First-principles data

[r²SCAN] intermetallic SrPd₂Ag₄ (I4/mmm, tetragonal): energy width ΔE of the hyperbolic window = 0.00 eV, mean interband ε″ (800–2500 nm) = 34
[r²SCAN] Mg₂Ni₃Si (magnesium nickel silicide) (R-3m, rhombohedral): plasma frequency = 3.75 eV, √⟨v_F²⟩ = 4.37 ×10⁵ m/s, product of electrical resistivity ρ and carrier mean free path λ = 16.7 ×10⁻¹⁶ Ω m², min. plasma freq. = 2.81 eV, ħω_p (max) = 5.15 eV, product of resistivity and electron mean free path along the most favourable axis = 9.50 ×10⁻¹⁶ Ω m²
[r²SCAN] HfZrBiP (hafnium zirconium bismuth phosphide) (P6₃mc, hexagonal): volume-specific absorption cross-section σ_abs/V of a small sphere in H₂O (400–700 nm) = 12 μm²/μm³, volume-specific absorption cross-section σ_abs/V of a small sphere in H₂O (700–1350 nm) = 5.6 μm²/μm³
[r²SCAN] La₃Y₃Si₄ (lanthanum yttrium silicide) (Amm2, orthorhombic): E_form = -0.68 eV atom⁻¹
[r²SCAN+rVV10] SrAl2SiS6 (C2/c): E_hull = 81 meV/atom, cohesive energy = 4.61 eV atom⁻¹, mass per unit volume = 2.45 g cm⁻³
[r²SCAN] La2Ga3Al5 (Ibam): real part of the relative permittivity at 633 nm = -4.2, imaginary part of the dielectric function at 633 nm = 27
[r²SCAN+U] ZnCr2O4 (Fd-3m): elastic constant C11 = 281 GPa, elastic constant C12 = 158 GPa, elastic constant C44 = 93.2 GPa
[r²SCAN] MnIr3 (I4/mmm): maximum spin moment within an atomic sphere = 3.45 μ_B